First-principles data

At the r2SCAN+U shifted to the HSE06 gap level, F6K2MgNi (P4/mmm, tetragonal) shows a no(589 nm) of 1.47 and a nc(589 nm) of 1.46.
At the r2SCAN+rVV10 shifted to the HSE06 gap level, OTe2Y2 (Ibam, orthorhombic) shows a RI at 589 nm (along a) of 3.07, a RI at 589 nm (along b) of 4.22 and a nc(589 nm) of 3.30.
According to r2SCAN+rVV10 shifted to the HSE06 gap, C18H36N8O8S2 (P-1) has a refractive index at 589 nm at 34° to the c axis of 1.54, a RI at 589 nm (vibration direction 52° from b) of 1.76 and a refractive index at 589 nm for light polarized at 47° to a of 1.85.
At the r2SCAN shifted to the HSE06 gap level, Li2BaZrF8 (I-4) shows a no(589 nm) of 1.51 and a nc(589 nm) of 1.52.
According to r2SCAN shifted to the HSE06 gap, O3SiSn (P2/c, monoclinic) has a refractive index n for 589 nm light polarised nearly normal to the b–c plane of 1.94, a RI at 589 nm (along b) of 1.97 and a refractive index at 589 nm at 9° to the c axis of 2.01.
According to r2SCAN+U shifted to the HSE06 gap, Fe2O6Ra3 (I4/mmm, tetragonal) has a no(589 nm) of 2.20 and a nc(589 nm) of 2.13.
According to r2SCAN+U shifted to the HSE06 gap, Co2O6PdRh (R3, rhombohedral) has a no(589 nm) of 4.69 and a nc(589 nm) of 5.96.
At the r2SCAN shifted to the HSE06 gap level, As2K2MoO9 (P2_1/c, monoclinic) shows a refractive index at 589 nm for light polarized at 51° to a of 1.74, a RI at 589 nm (along b) of 1.78 and a refractive index at 589 nm at 25° to the c axis of 1.88.
At the r2SCAN shifted to the HSE06 gap level, Al2Cs3F9 (P6_3/mmc, hexagonal) shows a no(589 nm) of 1.47 and a nc(589 nm) of 1.46.
According to r2SCAN+rVV10 shifted to the HSE06 gap, Ag2Cl8NaTh (P2/m, monoclinic) has a RI at 589 nm (along b) of 1.79, a refractive index at 589 nm for light polarized at 18° to a of 1.87 and a refractive index at 589 nm at 13° to the c axis of 1.86.
According to r2SCAN+rVV10 shifted to the HSE06 gap, C19H15ClN2O (P-1) has a RI at 589 nm (vibration direction 34° from b) of 1.64, a RI at 589 nm (vibration direction 56° from b) of 1.90 and a refractive index at 589 nm at 43° to the c axis of 2.49.
According to r2SCAN+rVV10 shifted to the HSE06 gap, PbSe (P6_3mc, hexagonal) has a no(589 nm) of 4.66 and a nc(589 nm) of 5.24. As measured, PbSe (Fm-3m) has a refractive index of 4.74 (at 10420 nm) and a refractive index of 4.64 (at 826.6 nm).
At the r2SCAN shifted to the HSE06 gap level, FeGaLa3S7 (P6_3, hexagonal) shows a no(589 nm) of 2.46 and a nc(589 nm) of 2.47.
According to r2SCAN shifted to the HSE06 gap, CuAlW2O8 (P2/c) has a RI at 589 nm (along b) of 3.54, a refractive index at 589 nm for light polarized at 14° to a of 3.88 and a refractive index at 589 nm at 42° to the c axis of 4.33.
According to r2SCAN shifted to the HSE06 gap, O4PRbSr (Pnma, orthorhombic) has a RI at 589 nm (along a) of 1.67, a RI at 589 nm (along b) of 1.66 and a nc(589 nm) of 1.67.
According to r2SCAN shifted to the HSE06 gap, Cs4PtS (P4/mmm, tetragonal) has a no(589 nm) of 2.29 and a nc(589 nm) of 2.25.